DD-r2SCANH with spin-orbit coupling predicts that monoclinic Rb2TaO4H (space group Cm, monoclinic) has a calculated band gap of 5.2 eV.
r2SCAN+rVV10 predicts that Cs2GeI2Cl2 (space group Fmm2) has a calculated band gap of 2.5 eV.